With PW91, we obtain for Cu [I4/mmm] a density of states within about 0.2 eV of the Fermi energy of 0.316 states/eV per atom and a ⟨v$_F$⟩ of 10.72 10⁵ m/s.